gaseous Zr(OtBu), name: (tert-butoxo)zirconium
functional: binary-encounter-Bethe (BEB) theory on Hartree-Fock orbitals with an ωB97M-V threshold
remark: not checked against measurements; Hartree-Fock's electronic state may differ from DFT's
total cross section for ionization by electron impact at 8 eV: 1.40 Å²
total cross section for ionization by electron impact at 10 eV: 2.76 Å²
total cross section for ionization by electron impact at 12 eV: 3.84 Å²
total cross section for ionization by electron impact at 15 eV: 5.49 Å²
total cross section for ionization by electron impact at 20 eV: 8.88 Å²
total cross section for ionization by electron impact at 30 eV: 13.5 Å²

the gas-phase dissociative electron attachment e⁻ + Rh(iPr-amd)(CO) → Rh(CO)⁻ + iPr-amd, iPr-amd: N,N'-diisopropylacetamidinato
functional: r2SCAN-D4//ωB97X-D3(BJ)
remark: not checked against measurements
reaction threshold energy from thermochemistry at 0 K: 1.96 eV

reaction AlH3(N(CH3)3)* → AlH2(N(CH3)3)* + H* on Al/Ni-terminated NiAl(110) precovered with 22.4 Ni per nm², cell cross-section 0.94 nm^2
functional: harmonic transition-state theory on RPBE//rev-vdW-DF2
remark: may be too fast, as any rise to the separated fragments isn't counted
common logarithm of the reaction probability per molecule striking the surface from the gas at 300 °C: 0.0

formation of [Si(C<sub>2</sub>H<sub>2</sub>O<sub>3</sub>)(OH)<sub>3</sub>]⁻ and H<sub>2</sub>O from [SiO(OH)<sub>3</sub>]⁻ and C<sub>2</sub>H<sub>4</sub>O<sub>3</sub> in aqueous media, ligand, in any protonation state: glycolate
functional: LC-ωPBE-D3(BJ)/SMD//B3LYP-D4 with no outer waters
remark: not checked against measurements, and ωB97M-V/SMD's mean absolute error on binding constants is 8.1 log units
base-10 logarithm of the equilibrium constant at 25 °C: 10.3

amorphous InGaZnO_x (In/Ga/Zn molar ratio 5/1/6), O atom (bonded to 3 In and 1 Zn; 3.18 Å from the defect) at an O vacancy (charge +2; the missing O was bonded to 1 In and 3 Zn; nearest metals Zn at 2.0 Å, In at 2.3 Å, Zn at 2.4 Å, Zn at 2.5 Å and In at 3.6 Å)
functional: r2SCAN meta-GGA
remark: such values missed their lab check; a learned potential made the glass
¹⁷O quadrupole coupling C_Q (eQV_zz/h): 2.67 MHz
quadrupolar asymmetry parameter η<sub>Q</sub>: 0.30

4H-SiC (No. 186), (As<sub>Si</sub> + H<sub>i</sub>) complex, 4H polytype, charge +1, spin 1/2, on the quasi-cubic site of Si, about Cs symmetry, nucleus: C with 3 Si at 1.89 to 1.91 Å and 1 As at 1.92 Å, 1.92 Å from the atom with the most spin, mean of 2 alike
functional: PBEsol on HSE06 geometries
remark: this charge is never the stable one
A<sub>iso</sub>(¹³C): 14.7 MHz
b(¹³C) (where A∥ = a + 2b): 5.98 MHz
Voronoi spin population of the atom: 0.060 electrons

CH<sub>3</sub>C(CH<sub>3</sub>)O on a C54 TiSi<sub>2</sub>(131) surface terminated by both Si and Ti atoms (indexed with a < b < c)
functional: r2SCAN+rVV10//rev-vdW-DF2
remark: the same calculation in rev-vdW-DF2 missed its lab check
adsorption energy ΔE<sub>ads</sub> (exothermic negative): -2.11 eV
formation energy referenced to gas-phase CH<sub>4</sub>, H<sub>2</sub>O and H<sub>2</sub>: 1.13 eV

clean ruthenium (0001) surface, reaction Ru(dmbd)(CO)3 → Ru(dmbd)(CO)2* + CO* (Ru(dmbd)(CO)3 = tricarbonyl(2,3-dimethylbutadiene)ruthenium) at a full inhibitor layer of aniline (bound by aniline → C6H6N* + ½ H2; 1.9 per nm²), less one molecule per cell,, cell footprint 1.57 nm², gas pressure set to 10 Pa
functional: transition-state theory on optB88-vdW//r2SCAN+rVV10
remark: not checked against measurements; an upper limit; with estimated vibrations
log10 γ (γ = reaction probability per collision) at 250 °C: 0.0

Si<sub>0.5</sub>Ge<sub>0.5</sub>(100)-(2×1):Cl (one Cl per dimer atom), etch step (*GeCl)(*Si)2SiCl + HCl(g) → (*Si)2SiCl2 + *GeHCl (HCl breaking the Si-Ge dimer bond), 1.22 nm² surface cell, reaction at Si breaking its 2.47 Å bond, initial-state bond distances 2.05 Å (Cl), 2.34 Å (Si), 2.36 Å (Si) and 2.47 Å (Ge)
functional: r2SCAN+rVV10
remark: one random arrangement of the alloy
d(Si–Cl) of the new bond in the product: 2.05 angstrom
d(Ge–H) of the new bond in the product: 1.57 angstrom

InF3(01-12), ligand transfer F* + GeCl4 → Cl* + GeFCl3, which hands Cl to a top In atom (originally bonded to 6 F), 1.17 nm² cell
functional: transition-state theory on ωB97M-V//r2SCAN+rVV10
remark: r2SCAN+rVV10 missed its lab check on barriers
log10 r (r in s⁻¹ per free site) from the gas phase at 1 Torr, 150 °C: 2.2
log10 r (r in s⁻¹ per free site) from the gas phase at 1 Torr, 250 °C: 2.0
log10 r (r in s⁻¹ per free site) from the gas phase at 1 Torr, 350 °C: 1.9
log10(k/s⁻¹) from the adsorbed state at 150 °C: 9.4
log10(k/s⁻¹) from the adsorbed state at 250 °C: 10.1
log10(k/s⁻¹) from the adsorbed state at 350 °C: 10.5

reaction SiH2Br* → SiH2* + Br* on Si-terminated ZrSi2(021) (axes c < a < b)
functional: rev-vdW-DF2
silicon-bromine distance in the activated complex (bond being broken): 2.64 angstrom
absolute value of the transition-state imaginary frequency, frozen slab: 155 cm⁻¹
net charge on the adsorbate at the saddle point (Bader partitioning): -0.68 e
zero-point energy correction to the forward activation energy: -0.05 eV

diamond cubic Si (No. 227), (C<sub>Si</sub> + Cl<sub>i</sub>) complex, charge -1, Cs but nearly C3v symmetry, atom: the defect's C, with 3 Si as neighbours
functional: r2SCAN meta-GGA
largest eigenvalue of the on-site force-constant matrix (all other atoms held fixed): 19.1 eV/Å²
on-site force constant along the intermediate principal axis (all other atoms fixed): 18.9 eV/Å²
self-force constant along the softest principal axis with the rest of the lattice frozen: 7.71 eV/Å²

isolated system of one neutral potassium atom and one neutral rubidium atom, most stable electronic state found, E = 0 for the dissociated atoms
functional: scalar-relativistic MP2
remark: not checked against measurements
interatomic potential energy U(r) at r = 1.5 Å: 27.38 eV
interatomic potential energy U(r) at r = 1.6 Å: 19.98 eV
interatomic potential energy U(r) at r = 1.8 Å: 10.59 eV
interatomic potential energy U(r) at r = 2 Å: 5.588 eV
interatomic potential energy U(r) at r = 2.2 Å: 2.969 eV
interatomic potential energy U(r) at r = 2.4 Å: 1.596 eV

FeB-type HfSi
functional: GGA-PBEsol
remark: not checked against measurements
Fermi surface area (both spin channels included): 10.0 Å⁻²
⟨v<sub>F</sub>⟩: 5.43 ×10⁵ m/s
electronic density of states at the Fermi energy, N(E<sub>F</sub>): 0.199 states/(eV atom)

clean tungsten (110) surface, reaction MoCp2H2 → MoH(C5H5)2* + H* (MoCp2H2 = bis(cyclopentadienyl)dihydridomolybdenum) at a full inhibitor layer of acetic acid (bound by AcOH → C2H3O2* + ½ H2; 7.4 per nm²), simulation cell cross-section 1.48 nm²
functional: optB88-vdW//r2SCAN+rVV10
remark: not checked against measurements; from a constrained structure, not a true saddle; the inhibitors move aside, over an unknown barrier
transition-state energy relative to the separated reactants: 4.88 eV
E<sub>TS</sub> − E<sub>IS</sub>, with the adsorbed state as initial state (IS): 5.49 eV
change in transition-state energy on inhibition, inhibited minus uninhibited, most favourable site on each surface: 9.14 eV

hydroxylated α-Al<sub>2</sub>O<sub>3</sub>(0001) with a bridging OH density of 15.3 nm⁻², band of the bend of OH bonded to two Al (the 3rd highest in wavenumber of 3 such; one mode per cell) at the reacting site before the step O-H* + MoCl5 → O-MoCl4* + HCl, supercell cross-section 1.4 nm²
functional: rev-vdW-DF2
remark: such values missed their lab check in r2SCAN+rVV10; less sure, as it couples to atoms that were held
harmonic frequency ω: 748 cm⁻¹

InGaZnO4 (P2/m), Sn on Ga's site next to interstitial O, Ga and Zn ordered in rows, charge 0, spin 1/2, about C1 symmetry, nucleus: Ga with 5 O at 1.84 to 2.06 Å, 1.84 Å from the atom with the most spin
functional: r2SCAN on HSE06 geometries
remark: this charge is never the stable one
C<sub>Q</sub>(⁶⁹Ga): 12.3 MHz
Voronoi spin population of the atom: -0.002 electrons

nitrogen vacancy located in the (21-30) 180° domain wall of wurtzite-structure GaN, IDB*-type boundary kinked every 2½ cells, advancing by displacement of its kinks, defect in the +3 charge state, 87 Å² of wall per defect
functional: PBEsol on r2SCAN+rVV10 geometries
remark: not checked against measurements; one structure has almost no gap; uncorrected for its images' field, which can attract the wall
energy barrier for the domain wall to step through the defect in the easier direction: 0.409 eV
barrier to the wall stepping through the defect in the less favorable direction: 0.420 eV
overall DW propagation barrier across the defect site (easier direction): 1.526 eV
overall energy barrier for the domain wall to pass the defect, harder direction: 1.526 eV

gas-phase ion-pair formation e⁻ + Si(iBu)Cl2 → SiCl2⁻ + iBu⁺ (rearranged) + e⁻
functional: CCSD(T)//ωB97X-D3(BJ)
remark: not checked against measurements
reaction threshold energy from thermochemistry at 0 K: 7.36 eV

single Cu adatom on the Co(0001) surface alloy with 25 at.% Au in the outermost layer
functional: transition-state theory on RPBE
remark: not checked against measurements; the added element's arrangement is assumed
per-path rate constant for hopping in the lowest-barrier direction at 25 °C: 6.1e+07 s⁻¹
per-path rate constant for hopping in the lowest-barrier direction at 100 °C: 5.2e+08 s⁻¹
per-path rate constant for hopping in the lowest-barrier direction at 250 °C: 5.9e+09 s⁻¹
per-path rate constant for hopping in the lowest-barrier direction at 400 °C: 2.3e+10 s⁻¹

gas-phase reaction [SnF2]2 → 2 SnF2
functional: PBE0-D3(BJ)
ΔH<sub>diss</sub> at 298 K: 150.0 kJ mol⁻¹
entropy of reaction, ΔS<sub>rxn</sub> (T = 298 K, P = 1 bar): 169 J/(mol K)

5-layer stack of H-MoTe2 in AbA BcB CaC AbA BcB stacking, stacking written from the bottom layer up, anion sites capitalized
functional: optB86b-vdW
remark: not checked against measurements
valence band maximum with respect to the top-surface vacuum level: -5.029 eV
CB edge position vs. top vacuum level: -4.254 eV

the gas-phase dissociative electron attachment e⁻ + IrOCl2 → IrOCl⁻ + Cl
functional: CCSD(T)//ωB97X-D3(BJ)
remark: not checked against measurements; some of this molecule's thresholds have a large triples correction; a ground state's spin is unsure
reaction threshold energy from thermochemistry at 0 K: 0.17 eV

MoNBr* dissociation to MoN* and Br* on the Mo/N termination of β-Mo<sub>2</sub>N(001)
functional: rev-vdW-DF2
remark: this method puts whole depositions too far uphill
ΔE<sub>rxn</sub> (species adsorbed separately): 0.41 eV

Lu-doped zinc-blende Ga<sub>0.75</sub>Sc<sub>0.25</sub>N (4.17% of cations replaced), fully relaxed, single Ga<sub>34</sub>Sc<sub>12</sub>Lu<sub>2</sub>N<sub>48</sub> SQS
functional: r2SCAN+rVV10
volume per cation site: 24.47 Å³

silylation channel of the gas-phase SiH(CH<sub>3</sub>)<sub>3</sub> + Si<sub>2</sub>H<sub>6</sub> reaction leading to CH<sub>3</sub>Si(CH<sub>3</sub>)<sub>2</sub>SiH<sub>3</sub> + SiH<sub>4</sub>
functional: CCSD(T)//ωB97X-D3(BJ)
remark: not checked against measurements
ΔH<sub>r</sub>(T = 298 K): 2.6 kJ mol⁻¹

the gas-phase dissociative electron attachment e⁻ + α-terpinene → C9H13⁻ (SMILES C[CH]C1=CC=C(C)CC1) + CH3, parent molecule: 1-isopropyl-4-methyl-1,3-cyclohexadiene
functional: ωB97M-V//ωB97X-D3(BJ)
remark: not checked against measurements
reaction threshold energy from thermochemistry at 0 K: 2.22 eV

beta-Ga<sub>2</sub>O<sub>3</sub>, Ni<sub>Ga</sub>, charge 0, spin 1/2, on the Ga site with 6 O at a mean 2.00 Å, about C1 symmetry, nucleus: Ni with 6 O at 1.89 to 2.12 Å, part of the defect and with the most spin
functional: DD-PBE0 on HSE06 geometries
remark: transition-metal guests' couplings missed their lab check; the orbital term is left out, and may be large
b(⁶¹Ni) (A∥ = a<sub>iso</sub> + 2b): -72.6 MHz

Mg at the Σ11 (113)[1-10] symmetric tilt grain boundary of fcc Ir, solute concentration at the boundary of 1 atom/0.86 nm²
functional: r2SCAN meta-GGA
remark: not checked against measurements
surface segregation energy from a substitutional site in bulk Ir, solute left at its as-cleaved site (negative if bound): -0.98 eV

gaseous MoBr3I
functional: PBE0-D3(BJ)//ωB97X-D3(BJ)
remark: the singlet is spin-contaminated, so the true gap may be twice this
ΔE(triplet → singlet): 34.2 kJ mol⁻¹

the reaction 1/2 [RhCl(CO)2]2(g) + 1/3 H2(g) → Rh(s) + 2 CO(g) + 2/3 HCl(g) + 1/3 Cl(g)
functional: ωB97M(2) with measured sublimation enthalpies
remark: the same calculation in ωB97M-V missed its lab check
reaction enthalpy ΔH at T = 298 K: 1.84 eV

Pt<sub>6</sub>Si<sub>5</sub> (No. 11)
functional: RPBE//rev-vdW-DF2
heat of formation at 298 K from harmonic phonons: -0.664 eV atom⁻¹